Simulation summary

KNCO [R3m, no. 160]
functional: vdW-DF-cx
me*: 0.62 mₑ

Ag₂ZnCl₄ [Aem2, no. 39]
functional: GFN1-xTB (tight binding)
remark: doubtful
hole effective mass mh* harmonically averaged over directions: 5.456 mₑ

MgHfBi [P4/nmm]
functional: SG4
ΔEf: -0.29 eV per atom

MnOBr [Pmmn]
functional: rVV10
remark: without LO-TO splitting
highest Γ-point phonon frequency: 589 cm-1

Cr₂CdC [Cm, no. 8], ferromagnetic alignment
functional: rVV10
remark: doubtful
maximum site-projected spin moment: 0.079 μB

Zr2NiGeSi [C2/m], +2.4% biaxial strain in the (001) plane
functional: r²SCAN
V/N: 16.8 Å3/atom

Ca3HgO [Pm-3m]
functional: GGA-PBEsol
ΔEf: -1.46 eV per atom

Sr3Mg2Ag2Bi4 [P-3m1]
functional: r²SCAN
a: 4.870 Å
cell length c: 16.70 Å
mass per unit volume: 6.597 g cm⁻³
mean nearest-neighbour (NN) spacing: 3.050 Å
minimum first-shell distance around Bi: 2.813 Å
distance from Bi to its farthest first-shell neighbor: 2.966 Å

ordered Na₂CuP₀.₅Sb₀.₅ [Amm2, no. 38]
functional: TASK
calculated bandgap energy: 1.23 eV

beta-acetonitrile (ethanenitrile) [Cmc2₁, no. 36], pressurized to 6 GPa
functional: G0W0+BSE
lowest direct exciton binding energy: 2.419 eV
excitation energy of the lowest-lying bright excitonic state: 7.676 eV
n(589 nm) with excitonic effects: 1.681

RbNa₂MnO₄ [I4̄, no. 82]
functional: HSE
calculated bandgap energy: 3.41 eV

Cu₂ZnSi₂ [C2/m, no. 12], +2% isotropic strain within the (001) plane
functional: HSEsol
near-Fermi-level density of states (DOS, window half-width ≈ 0.2 eV): 0.245 states/eV per atom
⟨σ∥⟩ (tension positive): 3.503 GPa